According to HSE06 hybrid DFT, monoclinic BiInS₂ (P2₁/m, No. 11) has a net magnetic moment of 0.00 μB/atom.
At the r2SCAN meta-GGA level, the (111) face of A15 niobium shows a surface energy of 2.34 J/m2. In experiments on Nb (Im-3m), the mean surface energy is 2.1 J/m² (high temperature, printed temperature unit doubtful).
According to r2SCAN meta-GGA, the (105) face of ThCr2Si2-type YIr₂Si₂ has a work function of 4.02 eV.
At the DFT (PBEsol) level, the (100) face of cubic La₃MgN (Pm3̄m, No. 221) shows a surface energy of 0.78 J/m2.